Computed values

compound  space group  case  functional  remark  result
Cu  Fm-3m  step along [010] on the (100) surface, unreconstructed, one layer high, from the vicinal (701) surface with terraces 12.5 Å wide  RPBE on rescaled PBEsol geometries  the same calculation in r2SCAN+rVV10 missed its lab check  energy to form one repeat length of step edge 227 meV; ledge energy per unit length 61.8 meV/Å
amorphous InGaZnO4 of low density (4.75 g/cm³)  -  O atom (bonded to 2 In, 1 Ga and 1 Zn; to 1 In, 1 Ga and 1 Zn without the defect; 3.83 Å from the defect) at interstitial H (charge +1; as a hydroxyl; nearest metals Ga at 2.5 Å, Ga at 2.7 Å, In at 2.8 Å, Ga at 3.3 Å and Ga at 3.9 Å)  HSE06 on r2SCAN geometries  such values missed their lab check; a learned potential made the glass; includes a lasting rearrangement of the glass  nuclear quadrupole coupling constant C_Q of ¹⁷O -3.10 MHz
single gas-phase pair of neutral Si and W atoms  -  lowest-energy spin-unrestricted solution found  scalar-relativistic r2SCAN  -  ⟨S²⟩ at 0.25 Å 0.00; ⟨S²⟩ at 0.3 Å 0.00; ⟨S²⟩ at 0.35 Å 0.00; ⟨S²⟩ at 0.4 Å 0.00; ⟨S²⟩ at 0.45 Å 0.62; ⟨S²⟩ at 0.5 Å 0.00
the gas-phase oxidative addition Co(CO)3 + N2H4 → Co(NH2)2(CO)3  -  -  PBE0-D3(BJ)//ωB97X-D3(BJ)  the same calculation in ωB97M-V missed its lab check on activation energies  298 K activation enthalpy for the doublet channel measured from the separated-reactant asymptote 89.4 kJ/mol
chlorinated monoclinic HfO2(-111), with 2.3 terminal Cl and 6.9 bridging Cl per nm²  -  surface Hf atom (bonded to 4 O and 3 Cl; 2.1 Å below the surface's top heavy atom; one of 3 alike)  PBEsol ΔSCF on r2SCAN+rVV10 geometries  its lab check passed, but had no case like this; less sure for a transition metal in a compound  binding energy offset of the hafnium 4f7/2 photoemission peak from the substrate's own peak 0.14 eV
beta-Si3N4  -  substitutional C on the N site neighboring a N monovacancy, charge -1, spin 1/2, on the N site with 3 Si at a mean 1.73 Å and the N site with 3 Si at a mean 1.74 Å, about Cs symmetry, nucleus: N with 3 Si at 1.72 to 1.75 Å, 1.75 Å from the atom with the most spin, mean of 2 alike  HSE06  -  atomic p spin population ρ_p (PAW sphere) 0.021 electrons
the aqueous equilibrium [WO(C6H6O7)(OH)2] ⇌ [WO2(C6H6O7)(OH)]⁻ + H⁺  -  ligand, in any protonation state: citrate  r2SCAN-D4/SMD//B3LYP-D4 with no outer waters and a literature proton hydration energy  the same calculation in ωB97M-V/SMD missed its lab check; the method's mean absolute error on like measurements is 4.0 log units  acid ionization constant (pK_a) at 25 °C 0.5
α-Al2O3  -  substitutional Cl on the O site neighboring an Al monovacancy, charge -1, spin 1/2, about C1 symmetry, nucleus: Al with 6 O at 1.82 to 1.99 Å, 1.93 Å from the atom with the most spin  r2SCAN on HSE06 geometries  -  N↑ − N↓ in the atom's Voronoi cell -0.006 electrons
gas-phase dissociation Hguan → CH3CHNC(N(CH3)2)NHCH(CH3)2 + CH3  -  parent molecule: N,N'-diisopropyl-N'',N''-dimethylguanidine  B2GP-PLYP-D3(BJ)//ωB97X-D3(BJ)  not checked against measurements  bond dissociation energy (BDE) at 0 K 3.19 eV
Ti(NMe2)4 adsorbed on Si0.5Ge0.5(100)-(2×1), with one Cl on each dimer atom  -  adsorbed without dissociation, 0.82/nm²  r2SCAN+rVV10  not checked against measurements; the gap nearly closes, so it's sensitive to the cell and method; one random arrangement of the alloy; at best metastable, as a reacted form is lower in r2SCAN+rVV10  adsorption energy (negative if bound) -0.61 eV
adsorbate-free Mo (110) facet  -  Cl atom (in Cl3Mo; bonded to Mo, and to 3 Mo of the surface) of the adsorbed product of the step MoCl4* → MoCl3* + Cl* (earlier: MoCl5 dissociates at its bond to Cl), surface coverage 0.89 nm⁻²  PBEsol ΔSCF on r2SCAN+rVV10 geometries  its lab check passed, but had no case like this; the product may have lower forms  Cl 2p3/2 binding energy (referenced to the Fermi level, calibrated to one measured line) 199.61 eV
amorphous SiO2 with 4.1 OH per nm²  -  band of the O-H stretch of OH bonded to Si (2 modes per cell) at the reacting site before the step O-H* + Hf(NEtMe)4 → O-Hf(NEtMe)3* + HNEtMe, 1.5 nm² cell  r2SCAN+rVV10  such values missed their lab check in r2SCAN+rVV10; one small patch, and a learned potential made the glass  ν̃_harm of the band's lowest-wavenumber component 3831 1/cm; harmonic vibrational frequency of the band's highest mode 3861 1/cm; ν̃_harm (E ⊥ surface) 3859 1/cm; harmonic frequency for in-plane polarization 3835 1/cm
AlN  P63mc  wurtzite structure, under a constant hydrostatic pressure of 4 GPa, in shear on (0001) along [1-100], other stresses relaxed, stress and strain counted from the hydrostatic state  r2SCAN  -  relative volume change at 1.4% shear strain 0.0 %; relative volume change at 3.5% shear strain 0.0 %; relative volume change at 7% shear strain 0.0 %; relative volume change at 10.5% shear strain -0.1 %; relative volume change at 14% shear strain -0.3 %; relative volume change at 17.5% shear strain -0.6 %
reaction Ru(C2H5)Cp(CO)2* → Ru(cyclo[CCHCHCHCH])(C2H5)(CO)2* + H* on Ru(0001) precovered with 3.1 C2H5 per nm²  -  supercell area of 1.59 nm²  harmonic transition-state theory on RPBE//rev-vdW-DF2  may be too fast, as any rise to the separated fragments isn't counted; the reactant is unbound in this method, so this means little  200 °C forward rate constant, log10(k/s⁻¹) 4.4; 300 °C forward rate constant, log10(k/s⁻¹) 5.8; 400 °C forward rate constant, log10(k/s⁻¹) 6.9
P_S + V_S (same atomic plane) in a free-standing 2H-WS2 ML  -  -  rev-vdW-DF2  not checked against measurements  formation energy when neutral (from black P and α-S) 4.90 eV
a-InGaZnO (In:Ga:Zn = 3:1:2)  -  O atom (bonded to 1 In, 1 Ga and 1 Zn; 2.85 Å from the defect) at interstitial H (charge +1; as a hydroxyl; nearest metals Zn at 2.2 Å, Ga at 2.5 Å, In at 2.6 Å, In at 2.9 Å and In at 2.9 Å)  r2SCAN  such values missed their lab check; a learned potential made the glass  nuclear quadrupole coupling constant C_Q of ¹⁷O 4.82 MHz; asymmetry parameter of the nuclear quadrupole interaction 0.43
an antiparallel bilayer of WS2 on MoS2 in AbA CbC stacking  -  sites lettered from the bottom, anions in capitals, strained to a common lattice, in an applied vertical field D/ε0, positive upward, atoms held fixed  rev-vdW-DF2  not checked against measurements  energy relative to AbA BaB stacking at -2 V/nm 17.84 meV per unit cell; energy relative to AbA BaB stacking at -1 V/nm 17.84 meV per unit cell; energy relative to AbA BaB stacking at -0.4 V/nm 17.85 meV per unit cell; energy relative to AbA BaB stacking at 0 V/nm 17.85 meV per unit cell; energy relative to AbA BaB stacking at 0.4 V/nm 17.85 meV per unit cell; energy relative to AbA BaB stacking at 1 V/nm 17.85 meV per unit cell
the gas-phase ion-pair formation e⁻ + Ta(NtBu)(NMe2)2 → Ta(NtBu)(NMe2)⁺ + NMe2⁻ + e⁻  -  -  ωB97M-V//ωB97X-D3(BJ)  not checked against measurements  minimum energy thermochemically required for the reaction at 0 K 9.58 eV
single gas-phase pair of neutral F and Os atoms  -  lowest potential curve found, separated-atom asymptote set to zero  scalar-relativistic CCSD(T)  not checked against measurements; lacks spin-orbit coupling, which matters here  energy relative to the separated atoms at R = 1.4 Å 2.509 eV; energy relative to the separated atoms at R = 1.5 Å -1.015 eV; energy relative to the separated atoms at R = 1.6 Å -2.874 eV
CuAl2  I4/mcm  free-standing 0.57 nm thick (110) film, 5-layer slab, Al-terminated on both sides, outermost Al–Al interlayer spacing 1.35 Å before relaxation, ordered O adlayer on the top surface at 4.9 atoms/nm²  PBEsol on rescaled r2SCAN geometries  not checked against measurements  adsorption energy per O atom relative to ½ O2 (negative = bound, no ZPE) -4.04 eV
reaction Sc(CH3C(O)CHC(CH2)O)(acac)* → Sc(acac)* + CH3C(O)CHC(CH2)O* on Al/Sc-terminated Al3Sc(111)  -  acac: acetylacetonate  optB88-vdW//rev-vdW-DF2  the same calculation in rev-vdW-DF2 missed its lab check  E_a from the adsorbed reactant 2.08 eV
O vacancy near the amorphous-Al2O3/bixbyite-In2O3(001) interface  -  interface 1, depth 5.2 Å into a-Al2O3, 3 aluminum neighbors  TASK  one site in one model; shallow levels aren't counted; the defect moves or rebonds away from this site; a nearby site is lower; a lower state of another sort isn't counted; a lower structure may be missing  stable charge state with the Fermi level at the valence band maximum of bixbyite In2O3 2 e; stable defect charge at E_F − E_VBM = E_g in bixbyite In2O3 1 e
a-InGaZnO (In:Ga:Zn = 1:2:1)  -  O atom (of those within 4 Å) whose 1s level changes most at an O vacancy (charge +2)  r2SCAN with a full core hole  such values missed their lab check; a learned potential made the glass; some sites include a lasting rearrangement of the glass  average oxygen K-edge X-ray absorption threshold of 16 sites, taken where the cross section reaches 0.25 Mb with 1 eV broadening and calibration against the measured peak of ZnO 532.18 eV; lowest site-resolved O K-edge NEXAFS onset (16 sites, threshold of 0.25 Mb, spectra broadened by 1 eV and calibrated to the experimental peak of ZnO) 531.54 eV; highest site-resolved O K-edge NEXAFS onset (16 sites, threshold of 0.25 Mb, spectra broadened by 1 eV and calibrated to the experimental peak of ZnO) 532.93 eV; 1σ scatter of the O K-edge XAS onset over 16 sites 0.43 eV; center of gravity of the O K-edge absorption from 528 to 548 eV (mean of 16 sites, 1 eV broadening, energy scale calibrated to the measured ZnO peak) 538.57 eV; spectral centre of mass of the O K-edge absorption (528 to 548 eV, 1 eV smearing, calibrated using the measured peak of ZnO, minimum among 16 sites) 538.17 eV
transition state for O penetration into the Si-terminated IrSi(011) surface  -  axes b < a < c, the most weakly bound atom of an adsorbed layer of 5.1 O atoms/nm² (4 per cell), with the others left on the surface, between its most stable site up to 2.15 Å deep and that 2.15 to 4.3 Å deep  rev-vdW-DF2  the layer reconstructs the surface, and other reconstructions may be lower; a whole plane shifted sideways, so it may depend on the slab's size; the saddle leads to a state with a displaced host atom; the saddle leads to a state with another adatom moved  largest atomic displacement in the host lattice caused by all the cell's oxygen atoms together 1.65 Å
cleavage of CH3CH* into CH3* and CH* on γ-TiAl(110) terminated by Al  -  -  optB88-vdW//rev-vdW-DF2  the same calculation in rev-vdW-DF2 missed its lab check  E_a from the adsorbed reactant 1.38 eV
gas-phase dissociation TaCl4(OPh)⁻ → TaCl3(OPh)⁻ + Cl  -  -  ωB97M-V//ωB97X-D3(BJ)  not checked against measurements; far from the other functionals; spin-contaminated  0 K dissociation energy 4.35 eV
gaseous tetramethoxygermane (Ge(OMe)4)  -  C atom (bonded to 3 H and O; one of 4 alike), isolated molecule  PBEsol ΔSCF on r2SCAN+rVV10 geometries  -  E_B(C 1s) (E_vac = 0, calibrated to one experimental line) 292.12 eV; ΔE_B(C 1s) relative to C bound to 4 H in CH4(g) 1.28 eV
amorphous In-Zn oxide (In:Zn = 1:3)  -  O atom (bonded to 2 In and 2 Zn at 1.99 to 2.19 Å), defect-free, quenched sample 4  r2SCAN  such values missed their lab check; a learned potential made the glass  nuclear quadrupole coupling constant C_Q of ¹⁷O 1.55 MHz; asymmetry parameter of the nuclear quadrupole interaction 0.80
fragmentation of gas-phase CF3CF=CHF into neutral CHFCFCF2 and the atomic fluorine anion upon electron capture  -  parent molecule: (Z)-1,2,3,3,3-pentafluoropropene  ωB97M-V//ωB97X-D3(BJ)  not checked against measurements  minimum energy thermochemically required for the reaction at 0 K 1.70 eV
thermal atomic layer deposition of WSi2 from WCl5 followed by SiH4 on the Si-terminated (112) surface of tetragonal WSi2  -  doses: 10 Pa for 2 s then 100 Pa for 10 s, with 5 s purges  a mean-field microkinetic model on r2SCAN+rVV10//rev-vdW-DF2 (worse than guessing on published processes)  this model missed its lab check; some by-products' volatility is assumed; saturation is unsure, as dense layers rebuild the surface; no growth of WSi2, with solid WCl2 favoured; that may be false, as this functional puts deposition too far uphill; not yet steady  net areal density of Si atoms added per cycle at 100 °C -0.017 atoms/nm²; net areal density of W atoms added per cycle at 100 °C 0.00 atoms/nm²
bare W(110)  -  reaction HfCp2Cl2 → Hf(C5H5)2Cl* + Cl* (HfCp2Cl2 = dichlorobis(cyclopentadienyl)hafnium) at a full inhibitor layer of butanethiol (bound by BuSH → C4H9* + S* + ½ H2; 2.7 per nm²), less one molecule per cell,, 1.48 nm² cell, gas at 10 Pa  transition-state theory on r2SCAN+rVV10  not checked against measurements; other bonds change too; the inhibitors move aside, over an unknown barrier; the product can fall back, so it assumes a further step that takes 1 s; with estimated vibrations  log10 of the site-normalized net reaction rate in s⁻¹ at 150 °C, with competing channels neglected -0.6; log10 of the site-normalized net reaction rate in s⁻¹ at 250 °C, with competing channels neglected -3.4; log10 of the site-normalized net reaction rate in s⁻¹ at 350 °C, with competing channels neglected -5.2
gas-phase ion-pair formation e⁻ + SiEtCl → SiCl⁻ + C2H5⁺ + e⁻  -  -  CCSD(T)//ωB97X-D3(BJ)  not checked against measurements  minimum energy thermochemically required for the reaction at 0 K 9.82 eV